DFT results

| compound | space group | case | theory | remark | result |
|---|---|---|---|---|---|
| Pd3Te2 | Cmcm | - | revTPSS | - | formation energy from the elements -0.32 eV/atom |
| Al3LaSrO7 | Cmm2 | - | HSE06 hybrid DFT | - | computed minimum direct energy gap 6.29 eV |
| (0001) Al2AgPr surface | R-3m | - | r2SCAN meta-GGA | - | r2SCAN E_ads(CH4, molecular) -0.24 eV |
| (10-12) SnHf4C3 surface | P63/mmc | - | r2SCAN+rVV10 | - | specific surface energy 2.52 J m⁻² |
| RhCaH2 | P4/mmm | - | r2SCAN meta-GGA | - | formation energy from the elements -0.62 eV/atom |
| (101) V3K2O8 fresnoite surface | - | - | r2SCAN+U | perhaps lowered by a distortion | specific surface energy 0.65 J m⁻² |
| (010) double perovskite strontium yttrium tantalate surface | - | - | r2SCAN meta-GGA | - | specific surface energy 1.28 J m⁻² |
| Zn11Ca | I41/amd | - | DFT (PBEsol) | - | shear modulus G 52 GPa; tensile modulus 130 GPa |
| In2Ag2TeSe3 | C2 | neutral vacancy on the indium sublattice | r2SCAN meta-GGA | - | change in net spin moment caused by a single vacancy 0.00 Bohr magnetons |
| (100) PbCd2As4 surface | Pnma | - | r2SCAN meta-GGA | - | specific surface energy 0.34 J m⁻² |
| Cd2HgS3 | Cc | - | r2SCAN meta-GGA | - | electronic contribution to the dielectric constant from r2SCAN 6.58 |
| (112) Au5Cu7 surface | P4/mmm | - | r2SCAN meta-GGA | - | specific surface energy 1.26 J m⁻² |